Simulation summary

bare Mo(110), inhibitor layer of thiophene (bound by thiophene → C4H4S*), 1.54 nm² cell by r2SCAN+rVV10 (remark: this method missed its lab check on layers' densities and losses; a denser layer of further products may form) -> saturation coverage, until sites run out or further molecules gain over 2.0 eV less than the first 2.6 molecules per nm²